lead(II) zirconate (space group Cm, #8) by DFT-r2SCAN -> strongest infrared line 215 cm-1, strongest infrared line's intensity 1046 km/mol, total infrared intensity 6893 km/mol, highest polar longitudinal frequency 760 cm-1
Nb₂O₁₀TiU (space group Fddd, #70), temp. 300 K by DFT-r2SCAN -> lattice thermal conductivity within one 100 nm grain (a) 2.8 W/(m K), lattice thermal conductivity within one 100 nm grain (b) 2.6 W/(m K), lattice thermal conductivity within one 100 nm grain (c) 1.9 W/(m K)